Computed values

compound & case & theory & remark & dopant solution energy referenced to NH3 (taken up) and H2O (released) [eV per N] & change in E_vac(dopant side) − E_vac(far side) due to doping [eV] \\
\hline
substrate-free HfO2 film 6 cation layers thick, cut parallel to the (-111) plane of the monoclinic P21/c crystal & bare, doped with 2 N for O and 1 O vacancy per 44 Å² cell, dopants in the second cation layer & r2SCAN on r2SCAN+rVV10 geometries & not checked against measurements & 3.171 & 0.33 \\